Computed values

Q: What does r2SCAN+rVV10 give for hexagonal K₂Nd₁₈Te₂₁ [P-62m, hexagonal]?
A: The shear modulus G is 18 GPa and the elastic modulus (E) is 46 GPa.

Task: estimate the r2SCAN result for orthorhombic NbO(PO₄) [Pca2₁, orthorhombic].
Answer: shear modulus G 54 GPa and elastic modulus (E) 123 GPa

Task: estimate the r2SCAN result for tetragonal CaTi₄Sn₃O₁₂ [P4mm, tetragonal].
Answer: shear modulus G 44 GPa and elastic modulus (E) 110 GPa

Q: What does r2SCAN give for triclinic Mg₉PdSi₁₀P₂₀ [P1, triclinic]?
A: The shear modulus G is 34 GPa and the elastic modulus (E) is 87 GPa.

Task: estimate the r2SCAN result for InAlN2 [Pmc21].
Answer: shear modulus G 85 GPa and elastic modulus (E) 220 GPa

Q: What does r2SCAN+rVV10 give for orthorhombic GaAsO₄ [C222₁, orthorhombic]?
A: The shear modulus G is 21 GPa and the elastic modulus (E) is 47 GPa.

Task: estimate the r2SCAN result for triclinic Mg₁₆Sb₈N₂₃F [P1, triclinic].
Answer: shear modulus G 60 GPa and elastic modulus (E) 153 GPa

Q: What does PBEsol give for hexagonal Hf₂GaC [P6₃/mmc, hexagonal]?
A: The shear modulus G is 108 GPa and the elastic modulus (E) is 261 GPa.

Q: What does r2SCAN give for monoclinic Y₁₇Ga₆CmO₃₆ [Cm, monoclinic]?
A: The shear modulus G is 67 GPa and the elastic modulus (E) is 174 GPa.

Task: estimate the r2SCAN+U result for rhombohedral ScMoO₃ [R3c, rhombohedral].
Answer: shear modulus G 75 GPa and elastic modulus (E) 199 GPa

Task: estimate the r2SCAN+rVV10 result for SrLu2S4 [Cmcm].
Answer: shear modulus G 40 GPa and elastic modulus (E) 102 GPa

Task: estimate the r2SCAN result for monoclinic Sm₂Ru₂Sn [C2/c, monoclinic].
Answer: shear modulus G 38 GPa and elastic modulus (E) 101 GPa

Task: estimate the r2SCAN result for monoclinic Nd₅NSe₄ [C2/m, monoclinic].
Answer: shear modulus G 46 GPa and elastic modulus (E) 116 GPa

Q: What does r2SCAN+rVV10 give for tetragonal CdF₂·2H₂O [I-4m2, tetragonal]?
A: The shear modulus G is 19 GPa and the elastic modulus (E) is 52 GPa.

Task: estimate the r2SCAN+rVV10 result for rhombohedral Sc₁₆O₁₅ [R-3m, rhombohedral].
Answer: shear modulus G 102 GPa and elastic modulus (E) 258 GPa

Task: estimate the r2SCAN result for hexagonal Zr₃PbB₅ [P-6m2, hexagonal].
Answer: shear modulus G 101 GPa and elastic modulus (E) 239 GPa